First-principles data

Within r²SCAN, strontium metaphosphate (SrP₂O₆) in P2₁/c is found to have a mean phonon frequency (Sr) of 125 cm-1, a mean phonon frequency (P) of 637 cm-1 and a mean phonon frequency (O) of 521 cm-1. Nb₅Ga₃ in I4/mcm was studied in r²SCAN, where its mean phonon frequency (Nb) equals 170 cm-1 and its mean phonon frequency (Ga) equals 192 cm-1. Within r2SCAN+rVV10, C₈H₄CuN₂O₄ in Pnma is found to have a mean phonon frequency (Cu) of 195 cm-1, a mean phonon frequency (C) of 878 cm-1, a mean phonon frequency (O) of 466 cm-1, a mean phonon frequency (N) of 753 cm-1 and a mean phonon frequency (H) of 1683 cm-1. Ga7S10 in R32 was studied in r²SCAN, where its mean phonon frequency (Ga) equals 179 cm-1 and its mean phonon frequency (S) equals 261 cm-1. Within r²SCAN, Zn3BeS4 in R3m is found to have a mean phonon frequency (Zn) of 157 cm-1, a mean phonon frequency (Be) of 416 cm-1 and a mean phonon frequency (S) of 282 cm-1. Within r²SCAN, BiCu3S4 in Pmn21 is found to have a mean phonon frequency (Bi) of 76 cm-1, a mean phonon frequency (Cu) of 132 cm-1 and a mean phonon frequency (S) of 233 cm-1. Within r²SCAN, francisite-type YCu₃O₂(SeO₃)₂Cl is found to have a mean phonon frequency (Y) of 166 cm-1, a mean phonon frequency (Cu) of 200 cm-1, a mean phonon frequency (Se) of 262 cm-1, a mean phonon frequency (Cl) of 89 cm-1 and a mean phonon frequency (O) of 451 cm-1. Ba₂AlRuO₆ in R3̄m was studied in r²SCAN, where its mean phonon frequency (Ba) equals 108 cm-1, its mean phonon frequency (Al) equals 376 cm-1, its mean phonon frequency (Ru) equals 269 cm-1 and its mean phonon frequency (O) equals 414 cm-1. Within r²SCAN, Sc₂Se₂S in C2/m is found to have a mean phonon frequency (Sc) of 201 cm-1, a mean phonon frequency (Se) of 144 cm-1 and a mean phonon frequency (S) of 237 cm-1. CaCu₂O₄ in Pmna was studied in r²SCAN, where its mean phonon frequency (Ca) equals 209 cm-1, its mean phonon frequency (Cu) equals 282 cm-1 and its mean phonon frequency (O) equals 456 cm-1. Ba₃InRuIrO₉ in P6₃mc was studied in r²SCAN, where its mean phonon frequency equals 286 cm-1, its Debye temperature of the mean phonon frequency equals 548 K, its widest phonon gap equals 50 cm-1, its zero point energy equals 53.1 meV/atom and its isochoric specific heat at 298 K equals 0.321 J/(g K). Within r²SCAN, clinoenstatite-type magnesium metagermanate is found to have a mean phonon frequency (Mg) of 324 cm-1, a mean phonon frequency (Ge) of 300 cm-1 and a mean phonon frequency (O) of 491 cm-1. lanthanum iron borate (LaFe₃(BO₃)₄) in R32 was studied in r2SCAN+U, where its mean phonon frequency (La) equals 124 cm-1, its mean phonon frequency (Fe) equals 248 cm-1, its mean phonon frequency (B) equals 886 cm-1 and its mean phonon frequency (O) equals 496 cm-1. Within r2SCAN+rVV10, SnGeOF₂ in C2/m is found to have a mean phonon frequency (Sn) of 121 cm-1, a mean phonon frequency (Ge) of 189 cm-1, a mean phonon frequency (O) of 421 cm-1 and a mean phonon frequency (F) of 224 cm-1. Rb2(H3PO4)(SeO4) in Pc was studied in r²SCAN, where its mean phonon frequency (Rb) equals 77 cm-1, its mean phonon frequency (H) equals 1529 cm-1, its mean phonon frequency (P) equals 619 cm-1, its mean phonon frequency (Se) equals 326 cm-1 and its mean phonon frequency (O) equals 459 cm-1. monoclinic nickel tungstate was studied in r2SCAN+U, where its mean phonon frequency (Ni) equals 216 cm-1, its mean phonon frequency (W) equals 197 cm-1 and its mean phonon frequency (O) equals 487 cm-1. Within r²SCAN, Mg2B24C in P-4n2 is found to have a mean phonon frequency (Mg) of 316 cm-1, a mean phonon frequency (B) of 716 cm-1 and a mean phonon frequency (C) of 718 cm-1. Ba₂RhOF₆ in Cc was studied in r²SCAN, where its mean phonon frequency (Ba) equals 101 cm-1, its mean phonon frequency (Rh) equals 262 cm-1, its mean phonon frequency (O) equals 452 cm-1 and its mean phonon frequency (F) equals 268 cm-1. ramsdellite-type titanium dioxide was studied in r²SCAN, where its mean phonon frequency (Ti) equals 289 cm-1 and its mean phonon frequency (O) equals 448 cm-1. copper hydrogen phosphate (CuHPO₄) in R3̄ was studied in r²SCAN, where its mean phonon frequency (Cu) equals 205 cm-1, its mean phonon frequency (H) equals 1632 cm-1, its mean phonon frequency (P) equals 633 cm-1 and its mean phonon frequency (O) equals 517 cm-1. Ag2NiCr2Se6 in C2/m was studied in r²SCAN, where its mean phonon frequency (Ag) equals 65 cm-1, its mean phonon frequency (Ni) equals 223 cm-1, its mean phonon frequency (Cr) equals 212 cm-1 and its mean phonon frequency (Se) equals 141 cm-1. Within r²SCAN, LiCaVO₄ in Cmcm is found to have a mean phonon frequency (Li) of 330 cm-1, a mean phonon frequency (Ca) of 226 cm-1, a mean phonon frequency (V) of 419 cm-1 and a mean phonon frequency (O) of 428 cm-1. FeTa₂F₁₂ in P1̄ was studied in r2SCAN+U+rVV10, where its mean phonon frequency (Fe) equals 217 cm-1, its mean phonon frequency (Ta) equals 177 cm-1 and its mean phonon frequency (F) equals 321 cm-1. Sr₂CaSe₃ in Immm was studied in r2SCAN+rVV10, where its mean phonon frequency (Sr) equals 122 cm-1, its mean phonon frequency (Ca) equals 162 cm-1 and its mean phonon frequency (Se) equals 125 cm-1.